We ran r2SCAN+rVV10 on the tetragonal BaAg$_2$O$_2$(103) surface (I4$_1$/amd) and found that its surface energy is 0.89 J m-2.
We ran r²SCAN on the cubic CoNi$_7$(111) surface (Fm-3m) and found that its surface energy is 2.15 J m-2.